formula; method; shortest bond from adsorbate Al to surface Al [Å]; shortest bond from adsorbate C to surface Al [Å]; shortest bond from adsorbate I to surface Al [Å]; C-C bond length within the adsorbate [Å]; Al-C bond length within the adsorbate [Å]; longest Al-I bond length within the adsorbate [Å]
Al(CH2CHCH2)I2 adsorbed on the Al-terminated Ni2Al3(10-11) surface; rev-vdW-DF2; 2.55; 2.02; 2.78; 1.54; 1.99; 2.87